{"compound": "Zn₃CdS₂Se₂", "space_group": "#35", "method": "PBEsol+D3", "conduction-band effective mass [m_e]": 0.13}